DFT results

Formula & Space group & System & Method & Result \\
\hline
Ga4N3P & - & (11-20)-cut slab, about 8 Å thick, orientation given in the ordered crystal's axes, with arsenic in place of the outermost phosphorus & DFT (PBEsol) & mean distance to the nearest neighbour 1.966 Å; height between the outermost atoms 8.414 Å; distance from a replaced site to the nearest atom of the rest of the film 2.357 Å \\
delafossite ScCuO2 & R-3m & (11-20)-oriented surface, 4.8 Å slab & hybrid DFT (HSE06) & mean distance to the nearest neighbour 1.875 Å; distance between the film's outermost nuclei 3.088 Å; shortest distance between two atoms 1.815 Å \\
Rh4Cu & R-3m & (10-11)-oriented surface, 9.2 Å slab & DFT (r2SCAN) & mean distance to the nearest neighbour 2.580 Å; distance between the film's outermost nuclei 8.388 Å; shortest distance between two atoms 2.560 Å \\
Sc4Pd2AuGa & R-3m & (10-10) surface, 6.7 Å film & DFT (r2SCAN) & mean distance to the nearest neighbour 2.724 Å; distance between the film's outermost nuclei 5.437 Å; shortest distance between two atoms 2.547 Å \\
MnFe2CoNi2 & P4mm & (110) surface, 6.9 Å film & DFT (PBEsol) & mean distance to the nearest neighbour 2.421 Å; distance between the film's outermost nuclei 5.985 Å; shortest distance between two atoms 2.376 Å \\
V5Ir & Cmmm & (010)-oriented surface, 12.5 Å slab & DFT (r2SCAN) & mean distance to the nearest neighbour 2.513 Å; distance between the film's outermost nuclei 10.43 Å; shortest distance between two atoms 2.478 Å \\
RbKS & Pnma & (001) surface, 9.4 Å film & hybrid DFT (HSE06) & mean distance to the nearest neighbour 3.114 Å; distance between the film's outermost nuclei 7.998 Å; shortest distance between two atoms 3.042 Å \\
Y2Sc2CSb2 & I4/mmm & (100) surface, 11.1 Å film & DFT (r2SCAN) & mean distance to the nearest neighbour 2.545 Å; distance between the film's outermost nuclei 9.292 Å; shortest distance between two atoms 2.172 Å \\